Simulation summary

Q: What does r²SCAN give for the neutral V_Nb defect in orthorhombic potassium niobium oxide (30-atom simulation cell)?
A: The mean radial displacement of the defect's first coordination shell (positive outward) is -0.235 angstrom and the largest atomic shift in the host crystal is 1.547 angstrom.

Q: What does r²SCAN give for the Zn_Pt defect (site 2 of 2) in Pt₃Ta [Pmmn] (8.33% Zn doping)?
A: The mean density of states in a window of roughly ±0.4 eV centred on EF is 0.411 states/eV per atom.

Task: estimate the GGA-PBEsol result for the (110) surface of PdPt₃Mo₂ [Pmm2] (9.0-Å-thick slab).
Answer: surface formation energy 2.27 J m⁻²

Task: estimate the PBE+D3 result for the (10-10) surface of wurtzite GaN [P63mc] (5.6 Å film).
Answer: ionization energy 5.59 eV
Experimentally, GaN (P63mc) has an ionisation energy of 7.5 eV (p-type; sum of electron affinity and band gap).

Task: estimate the vdW-DF2 result for the (001) surface of indium sesquioxide [C2/m] (6.6-Å-thick slab) (remark: doubtful: it includes the strain energy of another functional's geometry).
Answer: surface formation energy 0.74 J m⁻²

Task: estimate the GGA-PBE result for the (010) surface of Ga2Al3 [C2/m] (7.4 Å film) (remark: doubtful).
Answer: mean density of states in a window of roughly ±0.2 eV centred on EF 0.370 states/eV per atom

Task: estimate the HSE06@PBE result for a nanosheet of MoWO₆ [Pmn2₁] (2L).
Answer: calculated band gap 2.81 eV

Q: What does PET-OMat-S (machine-learned potential) give for NiPdFeMn [Pmm2] (remark: without LO-TO splitting)?
A: The ω_max(Γ) is 249 1/cm.

Task: estimate the GGA-PBEsol result for the (112̄0) surface of ZrTi₂CN₂ [P3m1] (9.3-Å-thick slab).
Answer: mean density of states in a window of roughly ±0.2 eV centred on EF 0.449 states/eV per atom

Q: What does GGA-PBEsol give for TiHfGeSi₃ [C2]?
A: The mean atomic volume is 15.2 Å^3/atom.

Q: What does r²SCAN+D3(BJ) give for a nanosheet of Ga₂TeSe [R3m] (layer count 1) (remark: doubtful)?
A: The ionization energy is 5.34 eV.

Task: estimate the PBE+D4 result for Al5P2As3 [R3m].
Answer: calculated smallest direct gap 2.023 eV

Q: What does GGA-PBE give for the (001) surface of AlSc₂N₃ [Immm] (13.9-Å-thick slab)?
A: The CBM depth below vacuum is 2.71 eV.

Q: What does GGA-PBE give for Ge₂Si₂N₄SO [Cm]?
A: The mean bond length at the O site for 2-fold coordination is 1.664 angstrom and the mean bond length at the S site for 2-fold coordination is 2.192 angstrom.

Q: What does GGA-PBE give for the neutral V_Sr defect in Ca₂SrF₆ [I4/mmm] (36-atom simulation cell)?
A: The net spin magnetic moment per cell is 2 μ_B and the highest spin moment of any atom is 0.181 μ_B.

Q: What does GGA-PBE give for zincblende beryllium telluride?
A: The harmonic mean of the directional hole effective masses is 0.278 m₀.